With PW6B95-D3(BJ)//ωB97X-D3(BJ), we obtain for the ZnCl + HCl abstraction channel of the gas-phase H + ZnCl$_{2}$ reaction (remark: the same calculation in ωB97M-V missed its lab check on activation energies) an enthalpy of the doublet transition state relative to the separated reactants at 298 K of 18.8 kJ mol⁻¹.